[PBE+U] VLiAs2O7 [P2_1, monoclinic]: energy of formation = -2.04 eV/atom
[DFT-PBE] CsP2BiSe6 [P2_1, monoclinic]: energy of formation = -0.43 eV/atom
[DFT-PBEsol] AgKF2 [P-3m1, trigonal]: energy of formation = -1.70 eV/atom
[DFT (r2SCAN)] Nb3Zr3C4 [P3m1, trigonal]: energy of formation = -0.65 eV/atom